First-principles data

With DD-r2SCANH with spin-orbit coupling, we obtain for monoclinic ThP2O7 (thorium pyrophosphate) (space group C2/c) a calculated band-gap energy of 9.80 eV.
Calculations on orthorhombic barium orthosilicate (space group Pnma) (start: r²SCAN) with GW (G₀W₀@r2SCAN) yield a calculated band-gap energy of 7.47 eV.
Calculations on BiOF (space group I4/m) with hybrid DFT (HSE06) yield a calculated band-gap energy of 4.58 eV. In experiments on BiOF (P4/nmm), the band gap is 3.4 eV.
With hybrid DFT (HSE06), we obtain for Rb2Nb3Re3Te6 (space group P-6) a calculated band-gap energy of 0.94 eV.
Calculations on rhombohedral MoWSr6O12 (space group R-3) with hybrid DFT (HSE06) yield a calculated band-gap energy of 4.08 eV.
With DFT (r2SCAN), we obtain for Mg(BH4)2 (space group P42nm) a calculated band-gap energy of 5.86 eV.
With r2SCAN+rVV10, we obtain for monoclinic CrCa2SiN4 (space group C2) a calculated band-gap energy of 0.00 eV.
With DFT (r2SCAN), we obtain for YbAg (space group Cmcm) a calculated band-gap energy of 0.00 eV.